Computed values

Compound; Case; Functional; Remark; Result
amorphous InZnO_x (In/Zn = 1/3); "O atom (bonded to 1 In and 4 Zn; to 1 In and 3 Zn without the defect; 3.08 Å from the defect) at an O vacancy holding one H (charge +1; as H on metal; the missing O was bonded to 2 In and 2 Zn; nearest metals In at 2.1 Å, Zn at 2.2 Å, In at 2.5 Å, Zn at 2.7 Å and Zn at 2.7 Å)"; r2SCAN; "not checked against measurements; a learned potential made the glass; without the cell's charged background, about 0.2 eV higher per unit of positive charge; with the core hole its sign may differ"; "initial-state O 1s binding-energy shift (relative to its element's mean in the defect-free film) 0.46 eV; initial-state O 1s binding-energy shift (relative to the same atom without the defect) 0.02 eV"
O atom adsorbed on the surface of a freestanding 1T-HfSe2 monolayer; -; r2SCAN+rVV10; -; most stable charge with Fermi level in mid gap 0.00 e
low-density amorphous InGaZnO4 (5.24 g/cm³); O atom (bonded to 2 In and 2 Zn at 2.05 to 2.26 Å), sample 2, generated by quenching, no defect introduced; r2SCAN; "such values missed their lab check; a learned potential made the glass"; "quadrupole coupling C_Q of ¹⁷O -3.54 MHz; field-gradient asymmetry η 0.70"
a free-standing (011) film of 8 cation layers cut from polar orthorhombic (Pca21) Hf0.5Zr0.5O2; polar axis c, Hf and Zr in alternate planes, 1×2 cell, with 1 × (O²⁻ added on the positive face and O²⁻ taken off on the negative face) per 75 Å² cell; r2SCAN+rVV10; not checked against measurements; "surface stress along the cell's 5.25 Å edge (positive if tensile) -0.57 N/m; surface stress perpendicular to the cell's 5.25 Å edge (positive if tensile) 5.20 N/m; magnitude of the shear surface stress along the cell's 5.25 Å edge 0.21 N/m"
amorphous MoO3 with an OH density of 4.1 nm⁻², as a model of native Mo oxide; "MoCl5 adsorbed on a full inhibitor layer of butanethiol (bound by BuSH + OH* → C4H9S* + H2O; 4.1 per nm²), less one molecule per cell,, 1.46 nm² periodic slab model"; HSE06-D3(BJ)//r2SCAN+rVV10; "not checked against measurements; one patch of a glass that a learned potential made"; molecular adsorption energy (negative if bound) -1.12 eV
low quartz (SiO2); v_O-C_Si pair, charge +2, C1 symmetry, atom: the defect's C, with 3 O as neighbours; r2SCAN; further local modes may be missing; "single-atom (Einstein) wavenumber (stiffest axis, with all other atoms held) 1312 cm-1; single-atom (Einstein) wavenumber (middle axis, with all other atoms held) 1272 cm-1; single-atom (Einstein) wavenumber (softest axis, with all other atoms held) 717 cm-1"
monoclinic (P21/c) Hf0.5Zr0.5O2 with Y on 6.25% of the cation sites and Ta on 6.25% of the cation sites; clamped to the polar phase's (001) plane at +2% biaxial strain, in its own lowest orientation, one quasi-random Hf14Zr14Y2Ta2O64 cell; LDA; not checked against measurements; "shortest edge of the pseudocubic cell 5.098 Å; middle edge of the pseudocubic cell 5.107 Å; longest edge of the pseudocubic cell 5.306 Å"
reaction NbCp(CO)3* → NbCp(CO)2* + CO* on Si-terminated NbSi2(10-12); -; rev-vdW-DF2; "the barrier may be too low, as DFT didn't follow the whole path; the barrier may be far too high, as the path may not begin at the reactant's lowest pose; an earlier saddle may be higher"; "Nb-O distance in the transition state (breaking bond) 3.18 Å; magnitude of the transition state's imaginary frequency (rigid slab) 68 cm-1; net Bader charge on the adsorbate in the transition state -0.88 e; zero-point correction to the forward barrier -0.05 eV"
H2O2 on clean β-Ga2O3(010); 0.73 intact molecules per nm²; r2SCAN+rVV10; "the surface is metastable, as it has a lower form; at best metastable, as a reacted form is lower in r2SCAN+rVV10"; "deformation energy of the surface 0.41 eV; deformation energy of the adsorbate 0.19 eV; interaction energy of the deformed adsorbate and surface -3.01 eV; nonlocal dispersion term of the adsorption energy -0.21 eV; zero-point energy change on adsorption 0.06 eV; highest harmonic wavenumber of the adsorbate 2750 cm-1"
single Ru adatom at a type-A step edge (square microfacet) of Ru(0001) with every third edge atom replaced by Sb; -; transition-state theory on RPBE with PBEsol's prefactor; "the same calculation in r2SCAN+rVV10 missed its lab check on barriers; the adatom is metastable, as it's lower once it enters or rearranges the surface; functionals disagree on its spin; the added element's arrangement is assumed; the prefactor is assumed, and may be tenfold off"; "rate per path of descending the step by exchange (25 °C) 740000 s⁻¹; rate per path of descending the step by exchange (100 °C) 1.6e+07 s⁻¹; rate per path of descending the step by exchange (250 °C) 5.3e+08 s⁻¹; rate per path of descending the step by exchange (400 °C) 3.7e+09 s⁻¹"
bimolecular oxidative-addition reaction between MoBr4(g) and NH3(g) producing MoH(NH2)Br4(g); -; PW6B95-D3(BJ) on a saddle from the learned potential OrbMol-v2; "not checked against measurements; DFT didn't confirm this saddle"; transition-state electronic energy relative to the separated reactants (triplet path) 206.7 kJ/mol
Zn substituting for Al near the a-Al2O3/a-InGaZn4O7 interface; site in the amorphous Al2O3 film, 5.2 Å off interface 1, CN = 4 (O); HISS; "one site in one model; a metastable level in HSE06; the same calculation in HSE06 missed its lab check"; "transition level above valence band of amorphous InGaZn4O7 (+1/0) 1.66 eV; transition level above valence band of amorphous InGaZn4O7 (0/-1) 1.21 eV"